First-principles data

* MgTi5N6 in C2/m, (010) surface, 13.4 Å film: r2SCAN calculated E$_{gap}$ 0.00 eV
* AgGa$_{2}$AsSe$_{2}$ in I$\bar{4}$m2: PBEsol elastic stiffness coefficient c$_{44}$ 28.11 GPa, Hill-averaged Poisson ratio 0.330, polycrystalline longitudinal elastic wave velocity v$_{l}$ 4.105 km s⁻¹, transverse wave speed c$_{T}$ in a polycrystalline solid 2.066 km s⁻¹, Θ$_{D}$ (elastic) 239.7 K
* HgAl$_{2}$SeTe$_{3}$ in P1, neutral Al monovacancy (site 1 of 2), 35-atom cell, μ$_{i}$ = μ$_{i}$(pure element): SevenNet-l3i5 (machine-learned potential) formation energy E$_{f}$ 2.16 eV
* CoAl$_{3}$ in P6$_{3}$/mmc, neutral Co monovacancy, supercell of 32 atoms: r2SCAN mean radial displacement of the defect's first coordination shell (positive outward) -0.009 Å, maximum host-atom displacement 0.121 Å
* Cs2LuAgF6 in Fm-3m: N12-SX calculated direct gap E$_{g}$,dir 5.170 eV
* NbRuNiAl in F-43m, (110) surface, 4.3 Å film: SG4 N(E) within ~0.2 eV of E$_{F}$ 1.059 states/eV per atom
* BaSrGe$_{3}$ in Cmcm: r2SCAN heat of formation -0.62 eV/atom
* diamond cubic elemental silicon, (311) slab, film thickness: 9.8 Å, termination: H: r2SCAN calculated direct gap E$_{g}$,dir 1.702 eV [measured: bulk Si (diamond, Fd-3m): smallest direct gap = 3.4 eV (approximate)]